Formula  Symmetry  Case  Theory  Result  experimental value
Mo3Ir  P42/mmc  W substituting for Mo (site 2 of 2), under -1.2% of biaxial strain in the (001) plane, 1 in 24  GGA-PBEsol  length of lattice vector a 4.881 Å; lattice parameter c 4.988 Å; ⟨d⟩ from the doped site to its 14 NNs 2.856 Å; relative change in mean atomic volume 0.137 %  -
GeCr$_{2}$SiTe$_{6}$  R3  two-dimensional (2D) nanosheet, 1L  LDA  IP 5.00 eV  -
TaMoSe$_{4}$ (tantalum molybdenum selenide)  Pmmn  two-dimensional (2D) nanosheet, 1L  PBE+D3(BJ)  DOS within ~0.2 eV of E$_{F}$ 0.610 states/eV per atom  -
tantalum(V) oxide (Ta$_{2}$O$_{5}$)  Cmmm  (010) surface plane, t$_{film}$ = 19.7 Å  LAK  calculated band gap 1.59 eV  Ta2O5 (phase not stated): band gap = 4.0 eV (n-type)